First-principles data

[TiO(C$_{2}$H$_{4}$O$_{2}$)(OH)$_{2}$]²⁻(aq), square pyramidal, singlet, ligand bound by 2 alcohol O; ligand, in any protonation state: ethylene glycol
functional: B3LYP-D4/C-PCM with 12 explicit outer waters
mean Ti–O bond length (alcohol O of the ligand): 2.032 Å
⟨r(Ti–O$_{oxo}$)⟩: 1.721 Å
mean bond length ⟨Ti–OH⟩: 1.921 Å
number of H-bonds donated to outer-shell waters: 2
number of H-bonds accepted from outer-shell waters: 9